DFT results

substitutional fluorine impurity (F_O) in amorphous InGaZnO4 prepared by melt quenching at 3 K/ps, first coordination shell of the O site before defect formation: Ga 1.90 Å, Zn 1.92 Å, Zn 2.01 Å, In 2.30 Å by DFT-r2SCAN (remark: a learned potential made the glass; not checked against measurements; one site in one model; includes a lasting rearrangement of the glass) -> Fermi level, counted upwards from the conduction band minimum, at which the ion takes two electrons and parts into a neutral O vacancy and a distant ion (charge +1) 0.84 eV
substitutional Cl on the O site in amorphous In-Ga-O (In:Ga = 1:5), 3-fold O site, pre-defect distances 1.85/1.86 Å to Ga and 2.18 Å to In by DD-PBE0 (remark: a learned potential made the glass; not checked against measurements; one site in one model) -> Fermi level, counted upwards from the conduction band minimum, at which the ion takes two electrons and parts into a neutral O vacancy and a distant ion (charge +1) -0.22 eV